r2SCAN meta-GGA run on palladium (Pd) [Fm-3m], in shear on (111) along [11-2], other stresses relaxed (remark: a lower, probably false magnetic state was set aside) finished: interatomic distance of the Pd-Pd neighbours stretched most by the load at 0% strain in shear = 2.765 Å, interatomic distance of the Pd-Pd neighbours stretched most by the load at 1.4% strain in shear = 2.781 Å, interatomic distance of the Pd-Pd neighbours stretched most by the load at 3.5% strain in shear = 2.806 Å, interatomic distance of the Pd-Pd neighbours stretched most by the load at 5.2% strain in shear = 2.827 Å, interatomic distance of the Pd-Pd neighbours stretched most by the load at 7% strain in shear = 2.848 Å, interatomic distance of the Pd-Pd neighbours stretched most by the load at 10.5% strain in shear = 2.889 Å